Ti4CuGa intermetallic (space group I422) was studied in PBEsol+SOC, where its density of states within about 0.2 eV of the Fermi level equals 1.358 states/eV per atom.